First-principles data

1. AlCr2B2 MAB phase: DFT (r2SCAN) chroma C* 7, lightness L* 79, redness a* -1, yellowness b* 7, least plasma energy over polarisations 1.09 eV, ratio of the second-greatest to the greatest of the three principal plasma energies 0.53